Computed values

| crystal | space group | method | bulk modulus [GPa] |
|---|---|---|---|
| RbGe3As3 | Pnma | DFT (r2SCAN) | 21 |
| Zn13Sb10 | C2 | DFT (r2SCAN) | 54 |
| CaCoO3 | Pnma | DFT (r2SCAN) | 183 |
| MnFeNi2B4 | Pmm2 | DFT (r2SCAN) | 253 |
| Sc2WC3 | P3112 | DFT (r2SCAN) | 221 |
| TiTa4N6 | P6322 | DFT (PBEsol) | 301 |
| antifluorite lithium telluride | Fm-3m | r²SCAN+rVV10 | 28 |
| PbZrTiSnO6 | R3m | DFT (r2SCAN) | 121 |
| Ni2SiO6 | P-31m | r²SCAN+U+rVV10 | 288 |
| LiPt2In2Sn | P63/mmc | DFT (r2SCAN) | 110 |
| SrCu8Au4Zn | I4/mcm | DFT (r2SCAN) | 119 |
| AlZrV2O6 | R3 | DFT (r2SCAN) | 208 |